When a fluorine dopant on a carbon site (F$_\text{C}$) in 3C-silicon carbide (No. 216) (1 × 10²⁰ cm⁻³ defects in the +2 charge state, 1 unpaired electron each, excluding scattering by free carriers) is calculated with PBEsol (partly with r2SCAN force constants) + T-matrix and Boltzmann transport (remark: the same calculation in r2SCAN missed its lab check on dopants that give free carriers; the defect's scattering is probably a little low; leaves out scattering by the defect's spin or reorientation; from a small supercell, whose images affect the defect strongly; rough, as an atom is too loosely held to be harmonic), the defect contribution to the mean phonon scattering rate at 2 THz is 3.7 ns⁻¹, the defect contribution to the mean phonon scattering rate at 3 THz is 580 ns⁻¹, the defect contribution to the mean phonon scattering rate at 4 THz is 18 ns⁻¹, the defect contribution to the mean phonon scattering rate at 6 THz is 100 ns⁻¹, the defect contribution to the mean phonon scattering rate at 8 THz is 140 ns⁻¹ and the defect contribution to the mean phonon scattering rate at 12 THz is 94 ns⁻¹.

We ran PBEsol (partly with r2SCAN force constants) + T-matrix and Boltzmann transport on a hydrogen dopant on an oxygen site (H$_\text{O}$) in indium gallium zinc oxide (No. 160) (ordered crystal model, O site in a 1 Ga/3 Zn coordination shell, defect charge q = +1, N$_{def}$ = 1×10^20 cm^-3, phonon-electron scattering omitted) (remark: the same calculation in r2SCAN missed its lab check on dopants that give free carriers; the defect's scattering is probably a little low; the real, disordered material conducts heat much less well) and found that its defect contribution to the mean phonon scattering rate at 0.5 THz is 0.0081 ns⁻¹, its defect contribution to the mean phonon scattering rate at 1 THz is 0.19 ns⁻¹ and its defect contribution to the mean phonon scattering rate at 1.5 THz is 1.7 ns⁻¹.

We ran r2SCAN + T-matrix and Boltzmann transport on copper at an interstitial site (Cu$_\text{i}$) in rutile tin dioxide (1 × 10²⁰ cm⁻³ defects in the +2 charge state, 1 unpaired electron each, excluding scattering by free carriers) (remark: this method missed its lab check on dopants that give free carriers; the defect's scattering is probably a little low; leaves out scattering by the defect's spin or reorientation) and found that its defect contribution to the mean phonon scattering rate at 1.5 THz is 3.8 ns⁻¹, its defect contribution to the mean phonon scattering rate at 2 THz is 15 ns⁻¹, its defect contribution to the mean phonon scattering rate at 3 THz is 83 ns⁻¹, its defect contribution to the mean phonon scattering rate at 4 THz is 96 ns⁻¹, its defect contribution to the mean phonon scattering rate at 6 THz is 130 ns⁻¹ and its defect contribution to the mean phonon scattering rate at 8 THz is 110 ns⁻¹.

When a silicon dopant on an oxygen site (Si$_\text{O}$) in bixbyite indium(III) oxide (charge state +4, off-site Si (interstitial–vacancy-like), free-carrier scattering neglected, defect concentration 1×10²⁰ cm⁻³) is calculated with HSE06 (partly with r2SCAN force constants) + T-matrix and Boltzmann transport (remark: the same calculation in r2SCAN missed its lab check on dopants that give free carriers; the defect's scattering is probably a little low), the defect contribution to the mean phonon scattering rate at 0.5 THz is 1.3 ns⁻¹, the defect contribution to the mean phonon scattering rate at 1 THz is 31 ns⁻¹, the defect contribution to the mean phonon scattering rate at 1.5 THz is 290 ns⁻¹, the defect contribution to the mean phonon scattering rate at 2 THz is 290 ns⁻¹, the defect contribution to the mean phonon scattering rate at 3 THz is 220 ns⁻¹ and the defect contribution to the mean phonon scattering rate at 4 THz is 190 ns⁻¹.

When copper at an interstitial site (Cu$_\text{i}$) in indium phosphide (net charge +1 per defect, number density 1 x 10^20/cm^3, scattering by free charge carriers excluded) is calculated with HSE06 (partly with r2SCAN force constants) + T-matrix and Boltzmann transport (remark: the same calculation in r2SCAN missed its lab check on dopants that give free carriers; the defect's scattering is probably a little low; rough, as it relaxed to another structure than r2SCAN's; that move may be an artifact of one k-point), the defect contribution to the mean phonon scattering rate at 0.5 THz is 0.026 ns⁻¹, the defect contribution to the mean phonon scattering rate at 1 THz is 1.7 ns⁻¹, the defect contribution to the mean phonon scattering rate at 1.5 THz is 110 ns⁻¹, the defect contribution to the mean phonon scattering rate at 2 THz is 52 ns⁻¹ and the defect contribution to the mean phonon scattering rate at 3 THz is 21 ns⁻¹.